DFT results

[r²SCAN with spin-orbit coupling] W2MoSe4S2 (space group P3m1): r²SCAN spin-splitting energy ΔE at the VBM = 355 meV, conduction-band-edge spin splitting calculated with r²SCAN = 18 meV, valley splitting energy at the top of the valence band with the r2SCAN meta-GGA = 355 meV